Relaxed structures from a DFT study of these cases:
- C on Si's site with added H near the interface of SiO2 on 4H-SiC(11-20)
- C on Si's site near the interface of SiO2 on 4H-SiC(11-20)

They can include metastable forms and reference structures, such as a clean host or a free molecule. Learned potentials proposed many of the starting structures, and made any amorphous part.

A periodic cell (C81H5O57Si105, net moment 1 μB), relaxed in r2SCAN:
248
Lattice="10.6618 0 0 0 10.0772 0 0.455 0.5969 26.1351" pbc="T T T"
C 8.098 2.116 0.522
Si 2.8 0.158 0.619
C 2.816 2.081 0.584
C 6.413 9.522 0.612
Si 8.114 0.214 0.711
Si 4.565 5.19 0.718
C 4.547 7.079 0.658
C 10.046 7.223 0.739
Si 6.338 7.626 0.659
Si 1.012 2.634 0.763
Si 6.324 2.726 0.767
C 0.926 4.531 0.776
C 6.33 4.598 0.815
Si 9.915 5.354 0.786
C 1.082 9.515 0.755
Si 1.171 7.671 0.885
Si 9.015 2.731 2.137
Si 0.121 0.172 2.222
Si 5.443 0.151 2.16
Si 3.691 2.67 2.184
C 3.679 4.553 2.239
C 7.265 7.109 2.218
Si 3.714 7.713 2.248
Si 9.042 7.772 2.232
C 3.67 9.618 2.193
C 9.009 9.659 2.227
C 5.456 2.039 2.256
C 0.113 2.056 2.258
C 9.022 4.622 2.272
Si 1.905 5.162 2.287
Si 7.243 5.225 2.308
C 1.978 7.033 2.369
Si 2.796 0.167 3.746
C 2.789 2.059 3.739
C 8.129 2.088 3.721
C 6.353 9.616 3.722
Si 8.123 0.195 3.758
Si 1.007 2.679 3.792
Si 6.346 2.682 3.783
C 1.011 4.561 3.818
C 6.344 4.572 3.814
Si 4.572 5.199 3.783
Si 9.905 5.212 3.812
C 4.607 7.099 3.773
C 9.91 7.114 3.782
Si 1.031 7.719 3.821
Si 6.374 7.732 3.762
C 1.023 9.608 3.761
Si 0.13 0.166 5.307
Si 5.46 0.166 5.284
C 0.124 2.057 5.324
C 5.459 2.059 5.316
Si 3.68 2.682 5.293
Si 9.012 2.691 5.295
C 3.683 4.572 5.319
C 9.014 4.578 5.343
Si 1.907 5.201 5.34
Si 7.237 5.207 5.34
C 1.918 7.096 5.345
C 7.248 7.103 5.307
Si 3.695 7.723 5.307
Si 9.019 7.731 5.315
C 3.685 9.612 5.289
C 9.01 9.623 5.299
Si 2.796 0.165 6.834
Si 8.125 0.17 6.841
C 2.792 2.06 6.834
C 8.122 2.064 6.841
C 4.58 7.099 6.841
Si 6.355 7.725 6.841
C 1.018 9.612 6.847
C 6.349 9.614 6.83
Si 1.013 2.683 6.862
Si 6.344 2.684 6.858
C 1.018 4.571 6.874
C 6.349 4.574 6.872
Si 4.575 5.205 6.858
Si 9.905 5.205 6.881
C 9.91 7.101 6.851
Si 1.025 7.724 6.866
C 5.455 2.061 8.397
C 10.783 2.059 8.402
Si 3.677 2.685 8.378
Si 9.008 2.683 8.393
C 3.688 4.574 8.397
C 9.012 4.57 8.431
Si 1.91 5.203 8.407
Si 7.238 5.204 8.407
C 1.912 7.099 8.397
C 7.248 7.099 8.375
Si 3.688 7.723 8.377
Si 9.021 7.723 8.382
C 3.683 9.611 8.373
C 9.014 9.612 8.38
Si 5.459 10.243 8.378
Si 10.789 10.244 8.388
C 2.779 2.061 9.903
C 8.121 2.063 9.938
Si 1.004 2.68 9.949
Si 6.34 2.68 9.945
C 1.018 4.566 9.938
Si 4.569 5.208 9.943
C 4.592 7.099 9.894
C 9.92 7.09 9.911
Si 1.023 7.731 9.925
Si 6.352 7.723 9.901
C 1.014 9.617 9.93
C 6.351 9.615 9.917
Si 2.796 10.248 9.912
Si 8.131 10.229 9.926
C 6.361 4.567 9.951
Si 9.918 5.2 9.973
Si 3.651 2.688 11.44
C 1.954 7.086 11.409
C 7.236 7.089 11.425
Si 3.723 7.733 11.437
Si 9.004 7.658 11.429
C 3.692 9.63 11.44
C 5.431 2.069 11.486
C 10.761 2.059 11.505
Si 9.005 2.691 11.48
C 3.649 4.568 11.48
Si 1.858 5.209 11.488
Si 7.262 5.196 11.487
C 9.016 9.562 11.464
Si 10.779 10.239 11.473
Si 5.448 10.258 11.451
C 9.092 4.601 11.601
C 2.709 2.074 12.919
C 4.651 7.03 12.915
C 8.071 2.009 12.975
Si 6.323 2.676 13.039
C 6.356 4.555 13.01
C 0.853 4.68 13.028
Si 4.577 5.157 13.007
C 9.835 5.165 12.956
C 9.72 6.767 12.96
H 10.761 7.096 12.975
Si 6.373 7.731 12.952
Si 1.665 7.957 12.996
C 6.3 9.622 12.993
C 1.008 9.661 13.012
Si 8.086 10.19 12.98
Si 2.795 10.253 12.998
Si 0.964 2.742 13.061
C 9.113 4.621 14.292
Si 3.55 2.602 14.444
Si 8.975 2.729 14.378
Si 3.9 7.684 14.441
C 9.014 9.468 14.42
Si 7.29 5.28 14.452
C 7.231 7.139 14.504
Si 8.989 7.607 14.492
C 3.74 9.534 14.529
Si 10.694 10.188 14.513
C 5.343 2.04 14.57
C 10.692 2.002 14.582
C 3.691 4.505 14.579
Si 1.932 5.331 14.58
C 2.124 7.197 14.607
Si 5.467 10.226 14.601
H 8.518 9.782 15.349
H 2.845 2.087 15.632
O 6.467 4.95 15.826
O 0.963 5.032 15.846
Si 10.019 5.289 15.825
O 9.716 6.899 15.815
O 4.787 7.261 15.785
O 3.065 9.506 15.845
O 6.241 9.464 15.845
O 8.384 2.389 15.887
O 5.417 2.689 15.892
O 0.563 9.463 15.877
O 10.935 2.413 15.993
Si 4.983 4.295 15.981
Si 6.322 7.815 15.991
Si 1.798 8.423 15.998
Si 9.6 2.815 16.901
O 9.509 4.439 17.116
O 4.388 4.647 17.428
O 6.986 7.469 17.434
O 1.66 7.605 17.37
O 9.564 2.101 18.314
Si 7.194 8.106 18.923
Si 4.567 4.296 18.988
Si 1.741 7.795 18.968
O 8.628 8.872 18.977
O 5.88 9.03 19.144
O 3.315 8.058 19.226
O 3.965 2.849 19.287
O 6.134 4.3 19.366
O 0.648 8.925 19.368
O 3.78 10.456 19.61
Si 9.298 2.125 19.905
O 3.784 5.359 19.895
O 1.415 6.474 19.853
Si 4.432 9.028 19.858
Si 9.85 9.219 20.005
Si 3.308 1.749 20.239
O 1.71 1.955 20.243
O 7.754 2.428 20.222
O 7.229 7.067 20.152
O 9.712 0.679 20.441
O 10.186 3.223 20.687
Si 6.868 3.689 20.676
Si 2.492 5.701 20.798
Si 0.998 2.968 21.285
O 1.789 4.375 21.374
O 7.747 4.853 21.35
O 9.733 8.421 21.395
O 4.61 8.649 21.418
Si 7.194 6.343 21.599
O 3.71 1.785 21.802
O 5.78 3.268 21.769
O 3.033 6.605 22.034
O 5.674 6.362 22.17
Si 4.424 7.368 22.39
Si 4.989 2.208 22.674
O 8.132 6.995 22.741
O 0.996 2.306 22.774
Si 8.995 8.356 22.822
O 5.902 0.927 22.977
O 7.989 9.576 23.132
Si 7.19 0.663 23.92
O 8.077 2.026 23.928
O 4.421 7.894 23.913
O 10.036 3.778 24.048
O 10.14 8.281 23.969
O 4.526 2.885 24.052
Si 0.852 3.133 24.155
O 2.22 4.019 24.334
O 7.586 4.561 24.436
Si 8.64 3.304 24.747
Si 3.63 3.666 25.125
Si 3.962 8.351 25.381
Si 10.302 8.98 25.409
O 6.472 10.471 25.377
O 4.312 5.094 25.531
Si 7.762 5.794 25.506
O 7.444 7.418 25.463
O 0.968 9.954 25.527
O 3.869 9.99 25.48
O 9.148 10.114 25.526
O 0.756 2.45 25.628
H 6.01 2.882 25.739
O 9.371 5.649 25.685
O 2.472 7.742 25.702
H 1.907 5.527 26.041

A periodic cell (C81H5O57Si105, net moment 1 μB), relaxed in r2SCAN:
248
Lattice="10.6618 0 0 0 10.0772 0 0.455 0.5969 26.1351" pbc="T T T"
C 8.099 2.116 0.524
Si 2.8 0.158 0.621
C 2.817 2.08 0.587
C 6.414 9.521 0.613
Si 8.115 0.213 0.713
Si 4.566 5.189 0.721
C 4.547 7.079 0.658
C 10.045 7.223 0.739
Si 6.339 7.625 0.661
Si 1.012 2.634 0.765
Si 6.325 2.726 0.77
C 0.928 4.531 0.779
C 6.332 4.598 0.818
Si 9.916 5.354 0.788
C 1.082 9.515 0.756
Si 1.171 7.67 0.887
Si 9.016 2.73 2.14
Si 0.121 0.172 2.224
Si 5.444 0.151 2.162
Si 3.692 2.669 2.187
C 3.68 4.553 2.242
C 7.265 7.109 2.221
Si 3.715 7.713 2.25
Si 9.042 7.772 2.233
C 3.671 9.617 2.195
C 9.009 9.659 2.229
C 5.458 2.039 2.26
C 0.115 2.056 2.261
C 9.023 4.622 2.275
Si 1.907 5.162 2.289
Si 7.244 5.225 2.311
C 1.978 7.033 2.371
Si 2.797 0.167 3.749
C 2.791 2.059 3.742
C 8.13 2.089 3.725
C 6.353 9.616 3.726
Si 8.124 0.195 3.761
Si 1.009 2.679 3.795
Si 6.348 2.682 3.786
C 1.013 4.561 3.821
C 6.347 4.572 3.818
Si 4.574 5.199 3.786
Si 9.907 5.213 3.815
C 4.607 7.099 3.776
C 9.911 7.115 3.785
Si 1.032 7.719 3.824
Si 6.375 7.732 3.765
C 1.024 9.609 3.764
Si 0.13 0.166 5.31
Si 5.461 0.166 5.287
C 0.126 2.057 5.327
C 5.461 2.059 5.32
Si 3.682 2.682 5.296
Si 9.014 2.692 5.299
C 3.686 4.572 5.323
C 9.017 4.579 5.347
Si 1.91 5.201 5.342
Si 7.241 5.207 5.344
C 1.918 7.097 5.348
C 7.25 7.104 5.311
Si 3.696 7.722 5.31
Si 9.02 7.732 5.319
C 3.685 9.611 5.294
C 9.01 9.624 5.303
Si 2.796 0.164 6.84
Si 8.124 0.172 6.846
C 2.794 2.059 6.838
C 8.125 2.066 6.846
C 4.582 7.098 6.844
Si 6.356 7.726 6.845
C 6.348 9.614 6.834
Si 1.016 2.682 6.866
Si 6.348 2.686 6.862
C 1.022 4.571 6.878
C 6.355 4.575 6.878
Si 4.58 5.203 6.862
Si 9.909 5.207 6.885
C 9.91 7.104 6.857
Si 1.026 7.723 6.87
C 1.018 9.612 6.851
C 5.46 2.063 8.402
C 10.784 2.059 8.407
Si 3.681 2.681 8.383
Si 9.011 2.687 8.398
C 3.697 4.569 8.402
C 9.019 4.575 8.434
Si 1.919 5.2 8.409
Si 7.245 5.205 8.417
C 1.917 7.097 8.399
C 7.246 7.101 8.382
Si 3.691 7.719 8.378
Si 9.02 7.726 8.39
C 3.683 9.608 8.38
C 9.009 9.617 8.387
Si 5.458 10.246 8.38
Si 10.787 10.244 8.392
C 2.781 2.049 9.907
C 8.126 2.074 9.946
C 1.03 4.564 9.938
C 4.584 7.092 9.905
C 9.924 7.096 9.913
Si 1.03 7.724 9.93
Si 6.353 7.729 9.907
C 1.009 9.612 9.931
C 6.341 9.619 9.922
Si 2.785 10.235 9.92
Si 8.125 10.238 9.934
Si 1.009 2.677 9.953
Si 6.343 2.684 9.954
C 6.378 4.572 9.967
Si 4.582 5.198 9.95
Si 9.933 5.208 9.97
Si 3.648 2.67 11.445
C 7.26 7.117 11.433
Si 3.694 7.703 11.434
C 5.425 2.054 11.484
C 10.769 2.054 11.513
Si 9.02 2.704 11.489
C 3.655 4.552 11.478
Si 1.878 5.204 11.484
Si 7.292 5.209 11.53
C 1.923 7.091 11.453
Si 9.054 7.681 11.459
C 3.664 9.594 11.463
C 9.01 9.581 11.466
Si 5.428 10.245 11.46
Si 10.775 10.233 11.478
C 9.157 4.623 11.612
C 2.702 2.034 12.924
H 8.091 5.922 12.929
C 4.638 7.023 12.903
C 8.072 2.026 12.978
Si 6.313 2.658 13.041
C 6.328 4.522 13.015
C 0.902 4.661 13.035
Si 4.572 5.143 13.007
C 9.983 5.196 12.971
C 9.955 6.893 12.989
Si 1.055 7.678 13.01
Si 6.366 7.746 12.956
C 0.973 9.569 13.011
C 6.292 9.629 12.994
Si 2.738 10.214 12.997
Si 8.08 10.205 12.986
Si 0.976 2.731 13.064
C 9.183 4.651 14.284
Si 8.995 2.754 14.368
Si 7.317 5.296 14.411
Si 3.847 7.662 14.406
C 8.996 9.498 14.438
Si 3.545 2.584 14.45
C 2.064 7.19 14.536
C 7.243 7.163 14.505
Si 9.024 7.635 14.494
C 3.706 9.506 14.487
Si 10.687 10.186 14.513
C 5.334 2.022 14.575
C 10.702 2.002 14.581
C 3.699 4.488 14.582
Si 1.956 5.318 14.591
Si 5.433 10.208 14.591
H 8.493 9.818 15.36
H 2.842 2.074 15.642
O 4.752 7.237 15.74
O 6.495 4.952 15.799
Si 10.039 5.311 15.841
O 9.712 6.915 15.837
O 3.051 9.456 15.817
O 6.183 9.452 15.849
O 8.393 2.431 15.874
O 5.436 2.679 15.887
O 0.982 5.037 15.858
O 0.551 9.452 15.874
O 0.281 2.411 15.992
Si 5.016 4.289 15.969
Si 6.285 7.803 15.982
Si 1.771 8.389 15.966
Si 9.609 2.831 16.897
O 9.53 4.452 17.127
O 1.654 7.581 17.349
O 4.421 4.645 17.417
O 6.936 7.456 17.432
O 9.556 2.107 18.305
Si 1.732 7.786 18.945
Si 7.173 8.096 18.916
Si 4.575 4.297 18.979
O 8.613 8.854 18.961
O 5.871 9.032 19.148
O 3.303 8.064 19.208
O 3.961 2.854 19.279
O 0.632 8.909 19.342
O 6.137 4.297 19.372
O 3.778 10.46 19.605
O 1.413 6.468 19.839
Si 9.295 2.12 19.896
O 3.785 5.364 19.878
Si 4.419 9.028 19.852
Si 9.837 9.206 19.985
O 7.216 7.059 20.148
Si 3.308 1.752 20.233
O 1.709 1.95 20.241
O 7.753 2.425 20.225
O 9.705 0.668 20.416
O 10.184 3.213 20.685
Si 6.871 3.688 20.681
Si 2.491 5.698 20.784
Si 0.998 2.965 21.281
O 1.79 4.371 21.361
O 7.748 4.854 21.355
O 9.725 8.42 21.384
O 4.592 8.646 21.413
Si 7.188 6.343 21.599
O 3.713 1.789 21.796
O 5.784 3.268 21.776
O 3.029 6.597 22.026
O 5.67 6.362 22.171
Si 4.415 7.365 22.386
Si 4.989 2.207 22.675
O 8.127 7 22.738
O 0.998 2.309 22.773
Si 8.994 8.359 22.816
O 5.898 0.925 22.98
O 7.99 9.58 23.13
Si 7.188 0.663 23.921
O 8.074 2.027 23.931
O 4.411 7.892 23.91
O 10.036 3.776 24.049
O 10.139 8.284 23.964
O 4.523 2.882 24.053
Si 0.853 3.134 24.155
O 2.22 4.021 24.336
O 7.586 4.561 24.438
Si 8.64 3.304 24.748
Si 3.63 3.665 25.127
Si 3.961 8.349 25.38
Si 10.302 8.979 25.406
O 6.472 10.469 25.379
O 4.314 5.093 25.534
Si 7.763 5.794 25.508
O 7.446 7.417 25.465
O 0.969 9.953 25.529
O 3.869 9.989 25.482
O 9.149 10.114 25.527
O 0.757 2.451 25.628
H 6.011 2.882 25.742
O 9.373 5.648 25.687
O 2.472 7.741 25.704
H 1.908 5.527 26.044

A periodic cell (C81H5O57Si105, charge +1), relaxed in r2SCAN:
248
Lattice="10.6618 0 0 0 10.0772 0 0.455 0.5969 26.1351" pbc="T T T"
C 8.095 2.114 0.517
Si 2.797 0.158 0.619
C 2.812 2.079 0.585
C 6.411 9.519 0.608
Si 8.111 0.213 0.707
Si 4.562 5.188 0.713
C 4.544 7.077 0.66
C 10.044 7.222 0.738
Si 6.335 7.624 0.656
Si 1.008 2.632 0.758
Si 6.321 2.724 0.76
C 0.924 4.529 0.773
C 6.327 4.596 0.808
Si 9.913 5.353 0.773
C 1.081 9.514 0.758
Si 1.169 7.669 0.885
Si 9.011 2.728 2.126
Si 5.44 0.149 2.155
Si 0.118 0.171 2.221
Si 3.687 2.668 2.18
C 3.675 4.551 2.237
C 7.262 7.107 2.218
Si 3.711 7.711 2.248
Si 9.038 7.77 2.228
C 3.667 9.616 2.196
C 9.006 9.657 2.226
C 5.452 2.037 2.252
C 0.11 2.054 2.257
C 9.018 4.619 2.258
Si 1.902 5.16 2.282
Si 7.24 5.222 2.298
C 1.975 7.031 2.372
Si 2.793 0.165 3.745
C 2.785 2.057 3.74
C 8.124 2.084 3.714
C 6.349 9.613 3.724
Si 8.12 0.191 3.752
Si 1.003 2.677 3.788
Si 6.341 2.679 3.774
C 1.007 4.559 3.817
C 6.338 4.569 3.806
Si 4.567 5.197 3.776
Si 9.9 5.21 3.792
C 4.603 7.096 3.777
C 9.907 7.111 3.783
Si 1.028 7.717 3.82
Si 6.371 7.729 3.759
C 1.02 9.607 3.766
Si 0.127 0.164 5.306
Si 5.457 0.162 5.28
C 0.12 2.055 5.326
C 5.454 2.054 5.313
Si 3.675 2.679 5.288
Si 9.007 2.687 5.279
C 3.676 4.57 5.318
C 9.006 4.574 5.315
Si 1.903 5.199 5.336
Si 7.231 5.202 5.323
C 7.245 7.099 5.311
Si 3.692 7.721 5.307
Si 9.016 7.729 5.312
C 3.681 9.609 5.296
C 9.007 9.619 5.301
C 1.914 7.095 5.352
Si 2.793 0.164 6.837
Si 8.122 0.162 6.836
C 2.786 2.058 6.838
C 8.116 2.054 6.829
Si 6.338 2.678 6.846
Si 4.564 5.202 6.85
Si 9.895 5.199 6.836
C 4.577 7.097 6.849
Si 6.352 7.721 6.839
C 6.346 9.608 6.836
Si 1.009 2.682 6.861
C 1.009 4.571 6.879
C 6.337 4.568 6.858
C 9.908 7.096 6.858
Si 1.022 7.723 6.868
C 1.015 9.612 6.857
C 5.445 2.054 8.393
C 10.782 2.063 8.416
Si 3.669 2.682 8.375
Si 9.001 2.67 8.367
C 3.666 4.572 8.395
C 9 4.562 8.357
Si 1.9 5.206 8.409
Si 7.223 5.198 8.379
C 1.914 7.102 8.411
C 7.246 7.094 8.386
Si 3.692 7.725 8.378
Si 9.021 7.716 8.387
C 3.68 9.612 8.388
C 9.016 9.599 8.386
Si 5.457 10.238 8.376
Si 10.789 10.245 8.394
C 8.099 2.012 9.902
C 2.784 2.065 9.922
Si 6.326 2.672 9.929
C 6.307 4.565 9.914
Si 4.543 5.205 9.928
Si 9.899 5.186 9.866
C 4.589 7.099 9.915
C 9.932 7.08 9.938
Si 1.036 7.737 9.937
Si 6.367 7.72 9.915
C 1.014 9.626 9.947
C 6.342 9.604 9.932
Si 2.794 10.25 9.925
Si 8.124 10.201 9.921
Si 1.01 2.689 9.961
C 1.014 4.579 9.976
C 8.909 4.49 11.265
Si 8.976 2.644 11.408
Si 7.205 5.191 11.417
Si 3.72 7.733 11.44
C 5.439 2.081 11.498
C 10.764 2.09 11.534
Si 3.656 2.698 11.453
C 3.656 4.583 11.507
Si 1.881 5.261 11.516
C 1.941 7.134 11.477
C 7.293 7.085 11.459
Si 9.07 7.658 11.48
C 3.682 9.625 11.478
C 9.033 9.568 11.496
Si 5.45 10.264 11.466
Si 10.795 10.252 11.494
H 9.44 4.826 12.148
C 2.713 2.089 12.947
C 4.671 7.06 12.917
C 8.106 2.066 12.984
Si 6.346 2.7 13.045
C 6.41 4.585 13.018
Si 4.613 5.185 13.023
Si 1.139 7.75 13.048
Si 6.405 7.761 12.959
C 1.007 9.621 13.039
C 6.328 9.649 13
Si 8.109 10.229 13.008
Si 2.771 10.264 13.012
Si 0.98 2.766 13.102
C 0.929 4.751 13.157
C 10.07 6.923 13.153
C 10.26 5.441 13.444
Si 9.053 2.801 14.368
C 9.27 4.748 14.352
Si 7.364 5.359 14.447
Si 3.903 7.717 14.422
Si 3.579 2.622 14.472
C 7.291 7.198 14.51
C 3.746 9.559 14.5
C 9.027 9.556 14.483
Si 10.725 10.23 14.545
C 10.736 2.042 14.618
C 5.371 2.063 14.576
C 3.761 4.528 14.619
C 2.128 7.248 14.58
Si 9.048 7.705 14.587
Si 5.476 10.247 14.593
Si 2.066 5.395 14.719
H 8.525 9.9 15.398
H 2.88 2.12 15.669
O 6.558 4.973 15.813
O 4.802 7.282 15.751
O 3.107 9.525 15.837
O 6.232 9.494 15.848
O 8.414 2.526 15.862
O 5.489 2.701 15.895
O 9.71 6.975 15.948
O 0.599 9.498 15.9
O 0.299 2.48 16.016
Si 5.079 4.306 16.005
O 1.049 5.118 15.959
Si 10.11 5.396 15.998
Si 6.33 7.849 16
Si 1.836 8.457 16.008
Si 9.615 2.863 16.927
O 9.565 4.485 17.21
O 4.473 4.673 17.436
O 6.983 7.489 17.435
O 1.703 7.623 17.365
O 9.523 2.103 18.305
Si 7.208 8.114 18.938
Si 4.607 4.295 19.002
Si 1.774 7.799 18.974
O 8.649 8.866 18.97
O 3.348 8.057 19.227
O 5.902 9.046 19.157
O 3.986 2.847 19.256
O 6.17 4.284 19.382
O 0.668 8.918 19.361
O 3.786 10.458 19.6
O 1.442 6.464 19.831
Si 9.304 2.121 19.914
O 3.81 5.354 19.896
Si 4.451 9.039 19.869
Si 9.871 9.213 20.004
O 7.243 7.058 20.149
Si 3.323 1.757 20.224
O 1.726 1.969 20.223
O 7.766 2.412 20.262
O 9.745 0.677 20.424
O 10.204 3.229 20.663
Si 6.889 3.683 20.707
Si 2.513 5.7 20.795
Si 1.013 2.973 21.276
O 1.803 4.379 21.369
O 7.767 4.854 21.365
O 9.745 8.421 21.393
O 4.623 8.661 21.427
Si 7.206 6.343 21.605
O 3.722 1.797 21.785
O 5.788 3.278 21.79
O 3.045 6.614 22.024
O 5.684 6.367 22.166
Si 4.435 7.374 22.393
Si 4.992 2.206 22.678
O 8.143 7 22.743
O 0.999 2.309 22.762
Si 9.005 8.36 22.822
O 5.901 0.922 22.973
O 7.996 9.579 23.125
Si 7.19 0.66 23.915
O 8.073 2.025 23.923
O 4.425 7.891 23.917
O 10.033 3.773 24.039
O 10.149 8.284 23.967
O 4.517 2.872 24.056
Si 0.85 3.131 24.149
O 2.217 4.018 24.331
O 7.582 4.559 24.43
Si 8.638 3.303 24.739
Si 3.625 3.663 25.124
Si 3.961 8.35 25.382
Si 10.304 8.981 25.408
O 6.472 10.467 25.374
O 4.309 5.091 25.529
Si 7.76 5.794 25.497
O 7.441 7.418 25.461
O 0.969 9.955 25.531
O 3.869 9.989 25.483
O 9.147 10.113 25.524
O 0.753 2.449 25.623
H 6.006 2.878 25.735
O 9.37 5.651 25.672
O 2.472 7.741 25.704
H 1.908 5.524 26.039

A periodic cell (C81H5O57Si105, net moment 1 μB), relaxed in r2SCAN:
248
Lattice="10.6618 0 0 0 10.0772 0 0.455 0.5969 26.1351" pbc="T T T"
C 8.102 2.119 0.523
Si 2.803 0.159 0.619
C 2.819 2.082 0.587
C 6.417 9.523 0.613
Si 8.118 0.216 0.711
Si 4.569 5.191 0.717
C 4.549 7.081 0.656
C 10.048 7.225 0.737
Si 6.341 7.628 0.659
Si 1.015 2.636 0.766
Si 6.328 2.728 0.768
C 0.93 4.533 0.778
C 6.334 4.6 0.815
Si 9.919 5.356 0.786
C 1.084 9.517 0.755
Si 1.173 7.673 0.885
Si 9.019 2.733 2.138
Si 0.124 0.174 2.223
Si 5.447 0.153 2.16
Si 3.695 2.672 2.185
C 3.683 4.555 2.238
C 7.268 7.111 2.218
Si 3.717 7.715 2.247
Si 9.045 7.774 2.231
C 3.673 9.619 2.193
C 9.012 9.662 2.227
C 5.46 2.042 2.257
C 0.117 2.058 2.261
C 9.026 4.624 2.272
Si 1.909 5.165 2.288
Si 7.247 5.227 2.307
C 1.98 7.035 2.369
Si 2.8 0.169 3.747
C 2.793 2.061 3.74
C 8.133 2.092 3.723
C 6.356 9.619 3.723
Si 8.127 0.198 3.758
Si 1.011 2.682 3.795
Si 6.35 2.685 3.783
C 1.016 4.564 3.82
C 6.349 4.575 3.813
Si 4.577 5.201 3.781
Si 9.909 5.216 3.813
C 4.61 7.101 3.772
C 9.913 7.118 3.782
Si 1.034 7.721 3.822
Si 6.378 7.735 3.762
C 1.026 9.611 3.763
Si 0.133 0.17 5.309
Si 5.464 0.169 5.284
C 0.129 2.06 5.328
C 5.465 2.062 5.316
Si 3.685 2.684 5.293
Si 9.018 2.696 5.297
C 3.688 4.574 5.317
C 9.02 4.584 5.345
Si 1.912 5.204 5.342
Si 7.243 5.21 5.337
C 1.92 7.1 5.347
C 7.251 7.107 5.307
Si 3.698 7.724 5.307
Si 9.022 7.736 5.315
C 3.688 9.613 5.29
C 9.012 9.628 5.301
Si 2.798 0.166 6.836
Si 8.128 0.178 6.843
C 2.798 2.06 6.835
C 8.13 2.073 6.845
C 4.583 7.099 6.84
Si 6.358 7.729 6.84
C 6.352 9.618 6.83
Si 1.02 2.685 6.867
Si 6.352 2.689 6.857
C 1.023 4.574 6.878
C 6.357 4.578 6.869
Si 4.579 5.204 6.855
Si 9.912 5.213 6.883
C 9.911 7.109 6.853
Si 1.026 7.727 6.869
C 1.02 9.615 6.851
C 5.465 2.063 8.396
C 10.794 2.064 8.412
Si 3.684 2.68 8.379
Si 9.022 2.698 8.397
C 3.688 4.568 8.39
C 9.031 4.585 8.437
Si 1.912 5.202 8.413
Si 7.253 5.21 8.401
C 1.913 7.099 8.4
C 7.247 7.106 8.377
Si 3.689 7.719 8.374
Si 9.021 7.735 8.385
C 3.684 9.609 8.376
C 9.012 9.626 8.384
Si 5.46 10.247 8.375
Si 10.792 10.248 8.393
C 2.792 2.046 9.908
C 8.14 2.093 9.944
Si 6.353 2.686 9.942
C 6.366 4.571 9.925
Si 4.597 5.192 9.917
C 4.582 7.087 9.894
C 9.918 7.115 9.916
Si 1.029 7.723 9.935
Si 6.349 7.732 9.904
C 1.012 9.615 9.935
C 6.346 9.623 9.915
Si 2.79 10.231 9.919
Si 8.127 10.258 9.926
Si 1.018 2.681 9.961
C 1.032 4.568 9.963
Si 9.925 5.232 9.987
Si 3.683 2.652 11.439
C 3.736 4.535 11.448
C 7.242 7.109 11.426
Si 3.696 7.69 11.43
Si 9.011 7.721 11.436
C 5.455 2.05 11.481
C 10.787 2.076 11.532
Si 9.023 2.733 11.496
Si 1.985 5.177 11.471
Si 7.225 5.219 11.465
C 1.922 7.067 11.456
C 3.676 9.575 11.453
C 9.002 9.609 11.457
Si 5.439 10.239 11.457
Si 10.777 10.239 11.482
C 9.033 4.679 11.593
C 2.772 1.968 12.925
C 9.381 5.417 12.922
C 4.64 7.014 12.901
C 8.085 2.039 12.972
Si 6.335 2.673 13.041
C 6.372 4.556 13.012
Si 4.607 5.134 13.007
C 9.812 6.925 12.965
Si 1.029 7.625 13.012
Si 6.366 7.734 12.951
C 0.968 9.54 13.01
C 6.3 9.62 12.99
Si 2.758 10.169 12.994
Si 8.079 10.224 12.982
Si 1.08 2.684 13.076
C 1.331 4.533 13.076
H 0.305 4.914 13.09
Si 9.01 2.786 14.345
C 9.073 4.705 14.262
Si 3.851 7.652 14.403
C 8.983 9.536 14.448
Si 3.595 2.557 14.453
Si 7.276 5.301 14.472
C 2.073 7.166 14.536
C 7.228 7.154 14.507
Si 8.982 7.683 14.496
C 3.72 9.488 14.49
Si 10.69 10.191 14.509
C 5.381 2.009 14.582
C 10.727 2.022 14.572
C 3.794 4.46 14.62
Si 2.088 5.28 14.624
Si 5.447 10.197 14.587
H 8.486 9.884 15.364
H 2.885 2.055 15.646
O 4.744 7.226 15.746
O 0.983 5.017 15.788
Si 10.05 5.342 15.775
O 9.736 6.947 15.796
O 3.055 9.442 15.815
O 8.424 2.457 15.853
O 5.505 2.642 15.906
O 6.495 4.96 15.865
O 0.559 9.448 15.864
O 6.187 9.442 15.851
O 0.307 2.4 15.991
Si 5.049 4.239 16.009
Si 6.275 7.795 15.984
Si 1.773 8.375 15.959
Si 9.636 2.858 16.879
O 9.552 4.483 17.066
O 1.651 7.568 17.344
O 4.407 4.591 17.437
O 6.931 7.452 17.433
O 9.562 2.161 18.298
Si 1.735 7.768 18.941
Si 7.168 8.095 18.916
Si 4.576 4.267 19.002
O 8.611 8.846 18.957
O 5.865 9.035 19.145
O 3.312 8.026 19.202
O 4.005 2.808 19.304
O 0.637 8.896 19.337
O 6.14 4.302 19.383
O 3.725 10.422 19.616
O 1.41 6.455 19.84
Si 4.412 9.008 19.848
Si 9.297 2.131 19.888
O 3.768 5.322 19.895
Si 9.841 9.204 19.974
O 7.207 7.059 20.15
Si 3.305 1.729 20.249
O 1.712 1.97 20.244
O 7.754 2.423 20.226
O 9.715 0.672 20.38
O 10.178 3.212 20.7
Si 6.873 3.684 20.689
Si 2.482 5.689 20.796
Si 0.992 2.966 21.295
O 1.769 4.378 21.393
O 7.748 4.851 21.362
O 9.73 8.432 21.381
O 4.596 8.633 21.408
Si 7.188 6.341 21.6
O 3.712 1.763 21.81
O 5.782 3.258 21.778
O 3.029 6.595 22.028
O 5.671 6.355 22.178
Si 4.417 7.359 22.388
Si 4.989 2.197 22.679
O 8.132 7.004 22.732
O 0.997 2.297 22.78
Si 8.999 8.362 22.812
O 5.903 0.918 22.982
O 7.997 9.583 23.129
Si 7.194 0.663 23.921
O 8.076 2.029 23.929
O 4.412 7.893 23.909
O 10.039 3.777 24.048
O 10.143 8.286 23.961
O 4.524 2.877 24.055
Si 0.855 3.131 24.159
O 2.222 4.017 24.336
O 7.59 4.564 24.435
Si 8.643 3.307 24.747
Si 3.633 3.664 25.127
Si 3.963 8.351 25.379
Si 10.305 8.981 25.404
O 6.476 10.471 25.379
O 4.316 5.093 25.53
Si 7.766 5.796 25.506
O 7.448 7.42 25.462
O 0.971 9.956 25.527
O 3.872 9.991 25.48
O 9.151 10.116 25.525
O 0.757 2.451 25.633
H 6.014 2.884 25.739
O 9.375 5.65 25.685
O 2.474 7.743 25.703
H 1.911 5.528 26.042
